Computed values

Compound  Symmetry  Case  Theory  Remark  Result
GeNbRh  F-43m  -  GGA-PBEsol  -  elastic stiffness coefficient c44 91.89 GPa; Voigt-Reuss-Hill Poisson ratio ν_VRH 0.328; longitudinal sound velocity vl (polycrystalline) 5.808 km s⁻¹; shear sound speed (polycrystalline) 2.941 km s⁻¹; θD from the mean sound velocity 380.3 K
Hf2SSe5Sn  P3m1  -  HSE  -  theoretical minimum direct energy gap 1.763 eV
Cd2CsGaSe4  I-42m  -  r²SCAN  doubtful: two programs disagree under PBEsol  unit-cell parameter c 9.413 angstrom
Ba2Cl2MnO2  I4/mmm  with the lattice vectors of Sr2MnO2Cl2  rVV10  -  lowest optical-branch frequency at the BZ center (negative for an imaginary mode) 80.20 cm-1
Ba2ScBiO6  Fm-3m  -  MACE-MPA-0 (machine-learned potential)  -  volume per atom 15.3 Å³/atom
CCa2Os2Si2  C2/m  -  HSE  -  shear sound speed (polycrystalline) 3.099 km s⁻¹; θD from the mean sound velocity 395.4 K
LuSc5N6  P-3m1  -  optB88-vdW  doubtful: it includes the strain energy of another functional's geometry  E_form -2.24 eV per atom
Al3As3GaSb  Cm  -1.5% equibiaxial strain in (100), other strain components zero  WC  -  strain-induced change in total energy 5.854 meV atom⁻¹; average in-plane stress (tensile positive) -2.621 GPa
Ba2PbSiZn2  Amm2  -  r²SCAN  -  theoretical bandgap 0.00 eV
GeSiSn  P3m1  (0001) biaxial strain, ε = -2%  r²SCAN  -  strain-induced change in total energy 9.997 meV atom⁻¹; average in-plane stress (tensile positive) -3.236 GPa; density of states within about 0.2 eV of the Fermi energy 0.022 states/eV per atom
BaTaNbO6  Cm  -  MACE-MPA-0 (machine-learned potential)  -  volume per atom 16.3 Å³/atom
BiNa7O6  R3  -  HSE  -  theoretical minimum direct energy gap 2.880 eV
B3InN2Sb2  P-4m2  -  GGA-PBEsol  -  lowest optical-branch frequency at the BZ center (negative for an imaginary mode) -528.4 cm-1
HfSi2W  P21/m  -  PET-OMat-S (machine-learned potential)  -  VRH shear modulus G 86.83 GPa; Young's modulus (Voigt–Reuss–Hill average) 225.0 GPa; Voigt-Reuss-Hill Poisson ratio ν_VRH 0.295; longitudinal sound velocity vl (polycrystalline) 5.183 km s⁻¹; shear sound speed (polycrystalline) 2.793 km s⁻¹; θD from the mean sound velocity 371.4 K
Ti3Zn  I4/mmm  -  MS2  doubtful: it includes the strain energy of another functional's geometry  E_form -0.10 eV per atom
ZrTiNb2N4  Pmmm  on the lattice of ZrTiV2N4  AM05  -  density of states within about 0.2 eV of the Fermi energy 0.412 states/eV per atom